{"compound": "NaSc2AsS2", "space_group": "R-3m", "system": "start: r²SCAN, carriers: electrons", "method": "G0W0 from r²SCAN", "G0W0 electron effective mass along the lightest direction [m_0]": 0.39, "G0W0 electron effective mass along the heaviest direction [m_0]": 2.39, "assured electron DOS mass mde from one-shot GW [m_0]": 1.86, "Nv*K* (electrons, G_0W_0)": 6.4, "assured electron Fermi-surface complexity factor Nv*K* at the G₀W₀ level": 6.4}
{"compound": "Li2AgAuS2", "space_group": "C2/m, No. 12", "method": "r²SCANh", "ε(0)": 17.7}
{"compound": "Li2Nb4O11", "space_group": "Cc, No. 9", "method": "HSE06 hybrid DFT", "remark": "without LO-TO splitting", "top zone-centre optical mode [cm^-1]": 923}
{"compound": "Li3Mn5Ni5Ge5", "space_group": "Pmmn", "method": "r2SCAN meta-GGA", "total magnetic moment per atom [μB/atom]": 0.00}
{"compound": "beta-MoGe2", "space_group": "I4/mmm", "method": "GGA-PBEsol", "shear modulus G [GPa]": 146, "E [GPa]": 345}
{"compound": "Ti4AlC3", "space_group": "P63/mmc", "system": "spin-orbit: if heavy", "method": "r2SCAN meta-GGA", "ρ(300 K) for 8 nm × 8 nm wire (r2SCAN, SOC-corrected where applicable) [micro-ohm cm]": 29.0}
{"compound": "Bi2O3", "space_group": "C2/c, No. 15", "method": "a fit to the RPA's screening (on r²SCAN's bands)", "screening wavenumber [Å⁻¹]": 1.28}
{"compound": "CuAlO2", "space_group": "Pna21", "method": "Boltzmann equation in the hybrid HSE06", "HSE06-BTE average phonon linewidth normalized by frequency at 300 K [%]": 21.73}
{"compound": "kyanite (Al2SiO5)", "space_group": "P-1, No. 2", "method": "DD-r²SCANH", "computed VBM–CBM gap [eV]": 9.93, "experiment": "band gap 9.4 eV (kyanite, 300 K, normal-incidence specular reflectance)"}
{"compound": "Zn2SiO4", "space_group": "I-42d", "system": "temperature: 300", "method": "r2SCAN meta-GGA", "c-axis lattice thermal conductivity at 300 K from the Boltzmann transport equation with r2SCAN [W m-1 K-1]": 11.02}
{"compound": "MgV2O6", "space_group": "C2/m, No. 12", "system": "temperature: 300", "method": "Boltzmann equation in PET-MAD, on a structure that the potential relaxed and DFT didn't", "relative weight of the Wigner coherence term in κ_lat at 300 K (BTE with an ML interatomic potential) [%]": 12.49, "four-phonon scattering rate normalized to the total rate for heat-carrying phonons at 300 K (BTE with MLP force constants) [%]": 8.8, "κ-weighted median phonon MFP (MLIP, BTE, 300 K) [nm]": 4.7, "MLIP lattice thermal conductivity in the a direction at 300 K from the phonon BTE [W m-1 K-1]": 4.04, "κph,b (300 K, MLIP + BTE) [W m-1 K-1]": 6.23, "κph ∥ c (300 K, BTE, ML potential) [W m-1 K-1]": 3.83}
{"compound": "AgZnIn4", "space_group": "P4/nbm, No. 125", "system": "(101) face", "method": "r2SCAN meta-GGA", "work function [eV]": 4.12}
{"compound": "ZnBe3Se4", "space_group": "P-43m, No. 215", "method": "a fit to the RPA's screening (on r²SCAN's bands)", "screening wavenumber [Å⁻¹]": 1.26}
{"compound": "CsKHgGe", "space_group": "Pbcm", "method": "r²SCAN+rVV10", "volume [Å3/atom]": 36.0}
{"compound": "(NO2)MoOF5", "space_group": "Cm", "method": "r²SCAN+rVV10", "ρ_calc [g/cm^3]": 3.32, "energy relative to competing phases [meV per atom]": -9, "E_coh [eV/atom]": 4.20}
{"compound": "Bi2FeScO6", "space_group": "Pc", "method": "r²SCAN+U", "volume [Å3/atom]": 13.2}
{"compound": "Sr7Ga4Al6Ge36", "space_group": "P23, No. 195", "method": "r2SCAN meta-GGA", "formation energy from the elements [eV/atom]": -0.22}
{"compound": "TiTaVO6", "space_group": "I4_1md, No. 109", "method": "r²SCAN+U", "formation energy from the elements [eV/atom]": -3.07}
{"compound": "ReIrSi4", "space_group": "Cmce", "method": "a learned potential, at 300 K with vibrations, on a structure that the potential relaxed and DFT didn't", "finite-temperature volume V at 300 K (MLIP, vibrations included) [Å3/atom]": 14.32}
{"compound": "Rb6Bi2O", "space_group": "R-3, No. 148", "system": "(11-20) face", "method": "r2SCAN meta-GGA", "surface energy σ [J m-2]": 0.24}
{"compound": "CdFe2O4", "space_group": "Fd-3m", "system": "temperature: 300, grain: 50", "method": "Boltzmann equation in PET-OMat, on a structure that the potential relaxed and DFT didn't", "relative weight of the Wigner coherence term in κ_lat at 300 K (BTE with an ML interatomic potential) [%]": 6.31, "four-phonon scattering rate normalized to the total rate for heat-carrying phonons at 300 K (BTE with MLP force constants) [%]": 4.4, "κ-weighted median phonon MFP (MLIP, BTE, 300 K) [nm]": 59.5, "MLIP lattice thermal conductivity in the a direction at 300 K from the phonon BTE [W m-1 K-1]": 9.47, "κph,b (300 K, MLIP + BTE) [W m-1 K-1]": 9.47, "κph ∥ c (300 K, BTE, ML potential) [W m-1 K-1]": 9.47}
{"compound": "Mg7Ti9N16", "space_group": "R-3m", "method": "r²SCAN+DMFT at 600 K with no U on the anions, paramagnetic, from the conductivity under 0.5 eV", "plasma energy ħω_p from σ1(ω) below 0.5 eV in dynamical mean-field theory [eV]": 2.87}
{"compound": "Sc4MgB4ON2", "space_group": "P3m1, No. 156", "method": "r2SCAN meta-GGA", "formation energy from the elements [eV/atom]": -1.62}
{"compound": "YTh3C2As2", "space_group": "R-3m", "method": "GGA-PBEsol", "ρ_calc [g/cm^3]": 9.16, "energy relative to competing phases [meV per atom]": 28, "density of states at the Fermi level [per eV per atom]": 0.24}